Formula & Space group & Case & Functional & Remark & Result \\
\hline
monostrontium ruthenate & R-3c & cobalt dissolved at low concentration & r2SCAN meta-GGA & it replaces Ru & enthalpy of solution at saturation -0.18 eV; solute-induced volume change -0.9 Å³ per solute atom; μ$_{solute}$ 2.6 Bohr magnetons \\
metacinnabar (mercuric sulfide) & - & copper dissolved at low concentration & r2SCAN+rVV10 & it replaces Hg & enthalpy of solution at saturation 0.47 eV; solute-induced volume change -21.9 Å³ per solute atom \\
Ca$_{4}$Ni$_{3}$C$_{5}$ & C2/m & cobalt dissolved at low concentration & r2SCAN meta-GGA & it replaces Ni & enthalpy of solution at saturation 0.13 eV; solute-induced volume change 0.6 Å³ per solute atom; μ$_{solute}$ 1.3 Bohr magnetons \\
A15 triniobium germanide & Pm-3n & arsenic dissolved at low concentration & r2SCAN meta-GGA & it replaces Ge & enthalpy of solution at saturation 0.11 eV; solute-induced volume change -0.7 Å³ per solute atom \\
rhombohedral molybdenum diboride & - & antimony dissolved at low concentration & r2SCAN meta-GGA & it replaces B & enthalpy of solution at saturation 4.92 eV; solute-induced volume change 16.3 Å³ per solute atom \\
FeCo3 & Fm-3m & dilute As solute & r2SCAN meta-GGA & it replaces Co & enthalpy of solution at saturation 0.37 eV; solute-induced volume change 2.8 Å³ per solute atom \\
KSbO3-type La$_{3}$Ir$_{3}$O$_{11}$ & - & silver dissolved at low concentration & r2SCAN meta-GGA & it replaces La & enthalpy of solution at saturation 1.64 eV; solute-induced volume change -3.6 Å³ per solute atom \\
Ru$_{4}$Al$_{3}$B$_{2}$ & P4/mmm & silicon dissolved at low concentration & r2SCAN meta-GGA & it replaces Al & enthalpy of solution at saturation -0.16 eV; solute-induced volume change -3.0 Å³ per solute atom \\
PdTe2 & P-3m1 & dilute Au solute & r2SCAN+rVV10 & it replaces Pd & enthalpy of solution at saturation 0.14 eV; solute-induced volume change 0.0 Å³ per solute atom \\
pyrite-type silicon diphosphide & Pa-3 & gallium dissolved at low concentration & r2SCAN meta-GGA & it replaces Si & enthalpy of solution at saturation 0.82 eV; solute-induced volume change 5.8 Å³ per solute atom \\
Mn$_{7}$Pd$_{9}$ & I4/mmm & silicon dissolved at low concentration & r2SCAN meta-GGA & it replaces Mn & enthalpy of solution at saturation 0.13 eV; solute-induced volume change -3.5 Å³ per solute atom \\
HfMnSb$_{2}$ & P-3m1 & cobalt dissolved at low concentration & r2SCAN meta-GGA & it replaces Mn & enthalpy of solution at saturation 1.30 eV; solute-induced volume change -8.2 Å³ per solute atom; μ$_{solute}$ 1.7 Bohr magnetons \\
Ni3Cu & Pm-3m & dilute Mn solute & r2SCAN meta-GGA & it replaces Cu & enthalpy of solution at saturation -0.11 eV; solute-induced volume change 1.8 Å³ per solute atom; μ$_{solute}$ 3.5 Bohr magnetons \\
TiAl3 & I4/mmm & dilute Cu solute & r2SCAN meta-GGA & it replaces Al & enthalpy of solution at saturation 0.12 eV; solute-induced volume change -4.1 Å³ per solute atom \\
NiSi2 & Fm-3m & dilute Al solute & r2SCAN meta-GGA & it replaces Si & enthalpy of solution at saturation -0.17 eV; solute-induced volume change 0.1 Å³ per solute atom \\
Ti5Si3 & P63/mcm & dilute As solute & r2SCAN meta-GGA & it replaces Si & enthalpy of solution at saturation -0.04 eV; solute-induced volume change 0.7 Å³ per solute atom \\